| compound | symmetry | system | theory | result |
|---|---|---|---|---|
| Li6 S2 Se1 | I4/mmm | +1.5% (001) biaxial strain | PET-OMAD-S+D3(BJ) (machine-learned potential) | energy relative to the unstrained cell 1.922 meV/atom; mean in-plane stress, positive in tension 1.339 GPa |
| Al1 Ga1 N1 P1 | P3m1 | uniaxial strain ε = +4.5% along [0001] | SCAN+rVV10 | energy relative to the unstrained cell 25.20 meV/atom; uniaxial stress, positive in tension 11.04 GPa |
| Fr1 In1 O2 | I-42d | uniaxial strain ε = -2% along [100] | PBEsol | energy relative to the unstrained cell 1.644 meV/atom; uniaxial stress, positive in tension -1.161 GPa |
| Ga4P3As | P3m1 | +0.5% biaxial strain in the (11-20) plane | PET-MAD-S 1.6 (machine-learned potential) | energy relative to the unstrained cell 0.546 meV/atom; mean in-plane stress, positive in tension 0.830 GPa |
| ordered Mg0.5Zn0.5O | P-3m1 | uniaxial strain ε = +0.5% along [0001] | r2SCAN | energy relative to the unstrained cell 0.208 meV/atom; uniaxial stress, positive in tension 1.498 GPa |
| orthorhombic perovskite BiInO3 | Pna21 | +1.2% (001) biaxial strain | PBEsol | energy relative to the unstrained cell 2.315 meV/atom; mean in-plane stress, positive in tension 2.219 GPa |
| Al1 N1 | Fm-3m | applied [110]–[001] shear of +2.4% | r2SCAN | energy relative to the unstrained cell 5.011 meV/atom; shear stress 8.149 GPa |
| Al2 N3 Sc1 | I-4m2 | uniaxial strain ε = -2.25% along [100] | PET-OMat-S (machine-learned potential) | energy relative to the unstrained cell 4.859 meV/atom; uniaxial stress, positive in tension -5.878 GPa |
| Fe1 Mn1 Nb4 Ta4 | Cmmm | uniaxial strain ε = +1.6% along [010] | MACE-MPA-0 (machine-learned potential) | energy relative to the unstrained cell 2.816 meV/atom; uniaxial stress, positive in tension 3.438 GPa |
| Li2NaTaS4 | P-42m | +4.5% biaxial strain in the (001) plane | MACE-MPA-0 (machine-learned potential) | energy relative to the unstrained cell 14.11 meV/atom; mean in-plane stress, positive in tension 1.516 GPa |
| ordered Sn0.25Si0.75 | P3m1 | -0.75% (0001) biaxial strain | r2SCAN | energy relative to the unstrained cell 1.532 meV/atom; mean in-plane stress, positive in tension -1.423 GPa |
| Cd1 Mg1 Pb1 Se4 Zn1 | I-4 | +2% [110] uniaxial strain, lateral dimensions fixed | r2SCAN | energy relative to the unstrained cell 2.038 meV/atom; uniaxial stress, positive in tension 1.131 GPa |
| lime (CaO) | - | uniaxial strain ε = +1.6% along [110] | r2SCAN | energy relative to the unstrained cell 2.116 meV/atom; uniaxial stress, positive in tension 3.054 GPa |
| ordered Sc0.25Al0.75N | R3m | (0001) biaxial strain, ε∥ = +1.5%, ε⊥ = 0 | vdW-DF | energy relative to the unstrained cell 6.644 meV/atom; mean in-plane stress, positive in tension 5.775 GPa |
| N | C2/c | uniaxial strain ε = -2% along [001] | r2SCAN+D3(BJ) | energy relative to the unstrained cell 0.098 meV/atom; uniaxial stress, positive in tension -0.079 GPa |
| tetragonal KN3 | I4/mcm | -3% uniaxial strain along [100] | LDA | energy relative to the unstrained cell 2.180 meV/atom; uniaxial stress, positive in tension -1.578 GPa |
| Pb1 Se2 Sn1 | P4/mmm | +1.6% (001) biaxial strain | LDA | energy relative to the unstrained cell 6.210 meV/atom; mean in-plane stress, positive in tension 2.361 GPa |
| Ir1 P1 Sb1 | P21/c | -3% (001) biaxial strain | r2SCAN+SOC | energy relative to the unstrained cell 42.79 meV/atom; mean in-plane stress, positive in tension -12.79 GPa |
| Au1 La1 Sn1 | P63mc | +2% (0001) biaxial strain | r2SCAN+D3(BJ) | energy relative to the unstrained cell 8.858 meV/atom; mean in-plane stress, positive in tension 2.699 GPa |
| Al1 N5 Sc2 Y2 | R3m | uniaxial strain ε = +1% along [1-100] | PBEsol | energy relative to the unstrained cell 1.045 meV/atom; uniaxial stress, positive in tension 2.802 GPa |
| Mg2AgGaTe4 | I-42m | +4.5% uniaxial strain along [001] | PET-OMAD-S (machine-learned potential) | energy relative to the unstrained cell 5.632 meV/atom; uniaxial stress, positive in tension 1.299 GPa |
| Co3 Hf1 In3 Zn3 Zr2 | Imm2 | +1.5% (001) biaxial strain | HSEsol | energy relative to the unstrained cell 2.493 meV/atom; mean in-plane stress, positive in tension 1.718 GPa |
| ordered ZnS0.5Te0.5 | P3m1 | +3% [11-20] uniaxial strain, lateral dimensions fixed | Stillinger-Weber (force field) | energy relative to the unstrained cell 10.54 meV/atom; uniaxial stress, positive in tension 4.317 GPa |
| ordered Sr0.75Ca0.25Br2 | I4/mmm | +3% [001] uniaxial strain, lateral dimensions fixed | r2SCAN+rVV10 | energy relative to the unstrained cell 6.055 meV/atom; uniaxial stress, positive in tension 1.942 GPa |